Simulation summary

InGaZnO4 in the amorphous state, Ga atom (bonded to 5 O; to 4 O without the defect; 2.42 Å from the defect) at interstitial H (charge -1; as a hydroxyl; nearest metals Ga at 2.2 Å, Zn at 2.4 Å, Ga at 2.4 Å, In at 2.9 Å and Ga at 3.0 Å)
functional: r2SCAN meta-GGA
remark: such values missed their lab check; a learned potential made the glass; metals trap two of the electrons, and in HSE06 such forms are almost never as stable as charge +1; includes a lasting rearrangement of the glass
quadrupole coupling C_Q of ⁷¹Ga: -8.4 MHz
field-gradient asymmetry η: 0.23